Calculated properties

Within r2SCAN, Mn substituting for Si at an undissociated screw dislocation in Si (space group Fd3̄m) (Burgers vector 1/2⟨110⟩, line along ⟨110⟩, core structure: glide set, reconstructed with a double period, one defect per 15.4 Å of line) is found to have a distance between manganese and its closest atom in the bulk, charge 0 of 2.41 Å, a q_Löwdin(Mn), bulk, defect charge 0 of 0.85 e, a Hirshfeld μ(Mn), bulk site, charge state 0 of 3.49 Bohr magnetons and a defect-induced volume change upon relaxation in the bulk, charge 0 of 2.8 Å3.